DFT results

We ran PBEsol ΔSCF on r2SCAN+rVV10 geometries on a surface Hf atom (bonded to 5 O and N, and to O of the adsorbate; 1.2 Å below the adsorbate-free surface's top heavy atom) beside intact adsorbed CO2 on aminated m-HfO₂(001) with 3.8 bridging NH₂/nm² and 3.8 bridging OH/nm² (at a coverage of 0.95/nm²) (remark: its lab check passed, but had no case like this; the surface is metastable, as it has a lower form; at best metastable, as a reacted form is lower; less sure for a transition metal in a compound) and found that its EB(Hf 4f7/2) − EB(substrate Hf 4f7/2) is 0.04 eV.